| formula | space group | system | functional | remark | result |
|---|---|---|---|---|---|
| hydroxylated (1̄11) face of monoclinic-phase HfO₂ with singly coordinated OH at 2.3 nm⁻² and bridging OH at 2.3 nm⁻² | - | band of the Hf-O stretch of OH bonded to two Hf (mixed with the bend of OH bonded to two Hf; antisymmetric Hf-O stretch of O bonded to four Hf; the lower in wavenumber of 2 such; one mode per cell) at the reacting site before the step O-H* + O-Hf(OH)3* → (O)2Hf(OH)2* + H2O (earlier: HfCl4 binds at O-H and loses Cl as HCl, then H2O replaces the grafted group's Cl with OH, releasing HCl (three times)), in-plane cell area of 1.3 nm² | r2SCAN+rVV10 | less sure, as it couples to atoms that were held | share of the named motion in the band 34 % |
| amorphous InGaZnO₄ with a low mass density of 5.24 g cm⁻³ | - | O atom (neighbours Ga at 1.84 Å (which has 4 O), Ga at 1.88 Å (3 O), In at 2.07 Å (5 O); 2.97 Å from the defect) at an O vacancy (charge 0; the missing O was bonded to 1 In, 1 Ga and 1 Zn; nearest metals Ga at 1.5 Å, Zn at 1.7 Å, In at 2.3 Å, Zn at 3.0 Å and Zn at 3.2 Å), broadened by 1 eV, energy scale aligned to the experimental peak of ZnO | r2SCAN with half a core hole | such values missed their lab check; a learned potential made the glass; the structure isn't a minimum in HSE06 | onset of the O K-edge absorption (where the cross-section reaches 0.25 Mb) 532.15 eV; centroid of the O K-edge absorption (over 528 to 548 eV) 539.01 eV; peak energy of the O K-edge absorption (1st of 3 peaks) 534.8 eV; peak energy of the O K-edge absorption (2nd of 3 peaks) 538.2 eV; peak energy of the O K-edge absorption (3rd of 3 peaks) 543.0 eV |
| otherwise H-terminated Ge(110) | - | reaction GeCl3* + H* → GeCl2* + HCl(g) (elimination from an adsorbed fragment; the group's Cl leaves with the other site's H) at two bonded surface atoms (Ge-GeCl3 and Ge-H), A = 1.36 nm² per surface cell | RPBE//r2SCAN+rVV10 | not checked against measurements | reaction energy (to the separated products) 1.38 eV; reaction energy (to the adsorbed products, before desorption) 1.45 eV; desorption energy of the gaseous product -0.07 eV |
| F-43m phase of BAs with Si-for-B substitution at 6.25% of the B positions (doping level 2.3×10²¹ cm⁻³) | - | periodic charge-neutral doping, pristine r2SCAN lattice constants, SOC not included | HSE06 on r2SCAN geometries | not checked against measurements | Fermi level above the conduction band edge (undoped host with as many electrons in jellium) 0.459 eV |
| wurtzite AlN | P63mc | Be on Al's site next to Mg on Al's site, charge 0, spin 1, about C1 symmetry, nucleus: Al with 4 N at 1.87 to 1.92 Å, 3.79 Å from the atom with the most spin | hybrid DFT (HSE06) | the isotropic part lacks core polarization | principal ²⁷Al hyperfine value (smallest in size) -11.2 MHz; principal ²⁷Al hyperfine value (middle in size) -14.1 MHz; principal ²⁷Al hyperfine value (largest in size) -14.9 MHz |
| amorphous Al₂O₃ with 7.2 F atoms/nm² | - | surface Al atom (bonded to 4 O and F, and to F of the adsorbate; 3.2 Å below the adsorbate-free surface's top heavy atom) beside reacted F2 (split into 2 × F (on Al)), θ = 0.90 nm⁻² | r2SCAN ΔSCF on r2SCAN+rVV10 geometries | its lab check passed, but had no case like this; one small patch, and a learned potential made the glass; the surface is metastable, as it has a lower form; its calibration, in a metal, may not carry over; other products may be lower | core-level Al 2p3/2 binding energy (from the vacuum level of the adsorbate-free surface, calibrated to one measured line) 80.97 eV |
| amorphous In-Zn mixed oxide with a molar In-to-Zn ratio of 1:2 | - | In atom (bonded to 4 O; to 5 O without the defect; 2.44 Å from the defect) at an O vacancy (charge +2; the missing O was bonded to 1 In and 3 Zn; nearest metals Zn at 2.3 Å, In at 2.4 Å, Zn at 2.8 Å, Zn at 2.9 Å and Zn at 3.0 Å) | DFT (r2SCAN) | such values missed their lab check, which had only other elements; a learned potential made the glass | quadrupole coupling C_Q of ¹¹⁵In 173 MHz; field-gradient asymmetry η 0.84 |
| C (carbon) | Fd3̄m | complex of a substitutional Be impurity and a substitutional N impurity, charge +1, spin 1, about C3v symmetry, nucleus: Be with 1 N at 1.59 Å and 3 C at 1.71 Å, part of the defect, 1.71 Å from the atom with the most spin | hybrid DFT (HSE06) | - | principal ⁹Be hyperfine value (smallest in size) 1.29 MHz; principal ⁹Be hyperfine value (middle in size) 1.29 MHz; principal ⁹Be hyperfine value (largest in size) 6.96 MHz |